With PBE0-D3(BJ)//ωB97X-D3(BJ), we obtain for the appearance of O⁺ from gaseous MoO(OH)₂ under electron impact (co-products: Mo(OH)₂ + 2 e⁻) (remark: not checked against measurements; a ground state's spin is unsure) a minimum energy thermochemically required for the reaction at 0 K of 20.34 eV. Calculations on the elementary step *BO → *B + *O on the Al-terminated (001) surface of θ-phase CuAl₂ with harmonic transition-state theory on optB88-vdW//rev-vdW-DF2 (remark: the same calculation in rev-vdW-DF2 missed its lab check on barriers) yield a decadic logarithm of the forward rate coefficient in s⁻¹ at 200 °C of 4.6, a decadic logarithm of the forward rate coefficient in s⁻¹ at 300 °C of 6.0, a decadic logarithm of the forward rate coefficient in s⁻¹ at 400 °C of 7.0 and a common logarithm of the rate constant of the back reaction in s⁻¹ per site, at 300 °C and unit coverages of -0.3. Calculations on a single interstitial Li atom in a-Ru₅₀Ta₅₀ (optimized from starting points in the largest free-volume pockets, avg. over sites) with r²SCAN (remark: not checked against measurements; a learned potential made the glass; some hops end in hardly any well) yield a solution energy at the easiest hop's saddle against bulk Li of 1.80 eV. With transition-state theory on optB88-vdW//r²SCAN+rVV10, we obtain for the reaction N-H* + EtI → N-C2H5* + HI (EtI = iodoethane) on amorphous Si3N4 with 4.3 NH2 and 4.3 NH per nm² (1.16 nm² cell, gas at 10 Pa) (remark: r2SCAN+rVV10 missed its lab check on sticking probabilities; its edge-sharing tetrahedra may be unusually reactive; one patch of a glass that a learned potential made; the slab has a lower form) an Arrhenius Ea of the reaction from the adsorbed state at 250 °C of 1.18 eV, a log10(k/s⁻¹) from the adsorbed state at 250 °C of 1.4 and a decadic logarithm of the reaction probability per incident molecule at 250 °C of -9.8. Calculations on diffusion of the Mo self-interstitial along the (112)[1-10] symmetric tilt grain boundary in C11b MoSi2 with RPBE (remark: not checked against measurements; a path might leave an antisite behind) yield a migration barrier along [11-1] of 2.59 eV, an excess migration barrier over bulk for the easiest direction of 0.94 eV and a migration barrier in the easiest direction minus the bulk's, plus the segregation energy of -4.72 eV. Calculations on perovskite SrTiO₃:Ba (3 Ba_Sr per 4 f.u.) (lowest arrangement found, (111) film at -2% biaxial strain, space group Pm, pseudocubic axes a ≤ b ≤ c) with r²SCAN+rVV10 (remark: not checked against measurements; functionals disagree on how polar it is; for one orientation of the dopants; the cell is polar, so this may be a frozen ferroelectric's response; omits the quantum motion that keeps real SrTiO3 non-polar; includes local shifts around the defects) yield a P_ion (formal charges) of 16.9 μC cm⁻². With DD-RSH-CAM, we obtain for interstitial C (Cᵢ) in tetragonal perovskite PbTiO₃ (remark: a lower state may be missing; this method missed its lab check) a trap level Et − Ev (+4/+3) of 2.46 eV, a trap depth Ec − Et (+4/+3) of 1.42 eV, a trap level Et − Ev (+3/-1) of 2.65 eV, a trap depth Ec − Et (+3/-1) of 1.23 eV, a trap level Et − Ev (-1/-2) of 2.85 eV and a trap depth Ec − Et (-1/-2) of 1.03 eV. With HSE, we obtain for near-interfacial H_i defect in an a-HfO₂/a-InGa₃Zn₂O₈ stack (on the a-HfO₂ side, 3.8 Å from interface 2, bonds: 1 O at charge +1, 3 Hf at charge -1) (remark: one site in one model; one charge is only metastable; includes a wider rearrangement of the stack; this method missed its lab check) an ε(+1/-1) − E_VBM, a-InGa₃Zn₂O₈ of 3.72 eV, a trap depth below the conduction band of amorphous InGa₃Zn₂O₈, +1/-1 transition of -0.86 eV, an ε(+1/-1) − E_VBM, a-HfO₂ of 3.63 eV and a trap depth below the conduction band of amorphous HfO₂, +1/-1 transition of 1.93 eV. Calculations on the gas-phase dissociation TaO2Cl → TaO2 + Cl with CCSD(T)//ωB97X-D3(BJ) (remark: not checked against measurements) yield a bond dissociation energy at 0 K of 4.54 eV. With CCSD(T)//PBE0-D3(BJ), we obtain for the gas-phase reaction TaF4(OtBu) → TaF4 + OtBu (remark: not checked against measurements) a BDE at 298 K of 473.3 kJ mol⁻¹. Calculations on cubic MgO [Fm-3m] ([111] tensile deformation with full transverse and shear relaxation) with RPBE (remark: past the first instability in r2SCAN) yield a Cauchy stress at 47.5% tensile strain of 62.8 GPa and a Cauchy stress at 50% tensile strain of 62.0 GPa. With DD-r²SCAN, we obtain for Mo replacing Al (Mo_Al) in wurtzite AlN (lowest-energy configuration for each charge state) (remark: the spin is unsure; not checked against measurements) a lowest principal value of the force dipole tensor at defect charge q = 0 (positive when it dilates the crystal) of 2.6 eV, an intermediate eigenvalue of the elastic dipole tensor in charge state 0 (positive for lattice expansion) of 10.3 eV and a maximum eigenvalue of the elastic dipole tensor Pij for q = 0 (positive = expansive) of 12.3 eV. With r²SCAN on HSE06 geometries, we obtain for Ge replacing Si (Ge_Si) in alpha-quartz SiO₂ [P3₂21] (charge -1, spin 1/2, about C1 symmetry, nucleus: O with 1 Si at 1.59 Å and 1 Ge at 1.80 Å, 1.8 Å from the atom with the most spin) (remark: a lower, rearranged state exists; in a test radical the isotropic part was over 25% off the all-electron value) a ¹⁷O isotropic hyperfine coupling constant of -42.9 MHz and an anisotropic part b of the ¹⁷O hyperfine interaction (A∥ = a_iso + 2b) of -4.70 MHz. Calculations on the breaking of the Ta-O bond in a cluster model of Ta₂O₅, TaO(OH)₂-OTaO(OH)₂, on reaction with F⁻ in the aqueous phase (3 additional explicit waters, etchant concentration 1 mol L⁻¹, via initial coordination of the entering ligand to the metal, not the lowest route located) with ωB97M-V/C-PCM//B3LYP-D4 (remark: this method missed its lab check; the metal has fewer neighbors than in many solids, so may react far more easily than its film; the metal may hold too few waters; ωB97M-V's barriers on metals are below measured ones; forms with a further bridge, which can be much lower, were left out) yield a ΔG‡(25 °C, largest rise from reactants or any earlier minimum) of 71.1 kJ mol⁻¹. Calculations on cleavage on the (11-20) plane of Be [P63/mmc] (cut between atomic planes 1.13 Å apart) with RPBE on rescaled r²SCAN geometries (remark: not checked against measurements) yield a relaxed W_sep (1×1 cell, total for the two surfaces) of 3.99 J/m², a rigid decohesion energy (sum over both surfaces, no relaxation) of 4.14 J/m² and a rigid-block cohesive strength estimated at the separation of maximum traction in r2SCAN of 31.8 GPa. With r²SCAN ΔSCF on r²SCAN+rVV10 geometries, we obtain for a C atom (in C7H9; bonded to 3 C, and to Ru of the surface) of the adsorbed product of the step Ru(EtCp)2 → Ru(EtCp)* + EtCp* on Ru(0001) with a quarter monolayer of atomic oxygen adsorbed at hcp hollows in a (2×2) arrangement (adsorbed at a surface density of 0.99 × 10¹⁴ per cm²) (remark: not checked against measurements; the product may have lower forms) a core-level C 1s binding-energy shift (relative to C bonded to 3 C and Ru in gaseous Ru(EtCp)2, after adding the adsorbate-free surface's work function) of -0.44 eV, an initial-state part of the C 1s shift (relative to C bonded to 3 C and Ru in gaseous Ru(EtCp)2, after adding the adsorbate-free surface's work function) of 1.94 eV and a final-state (screening) part of the C 1s shift (relative to C bonded to 3 C and Ru in gaseous Ru(EtCp)2, after adding the adsorbate-free surface's work function) of -2.38 eV.